Simulation summary

formula	system	functional	remark	r(N-H) at charge 0 [Å]	N-H stretch harmonic vibrational frequency in the 0 charge state [cm-1]	N-H stretch wavenumber with anharmonic correction, charge 0 [cm-1]	harmonic N–²H stretching frequency, charge state 0 [cm-1]	anharmonic N-D LVM wavenumber, q = 0 [cm-1]
Si dangling bond (backed by two Si and one Ge) with added NH2 near the interface of SiO2 on Si0.5Ge0.5(001) strained to Si	Si0.5Ge0.5 side of interface 2, d = 0.8 Å	r2SCAN meta-GGA	one site in one model; its depth differs with its charge; this method missed its lab check	1.010	3576	3433	2613	2536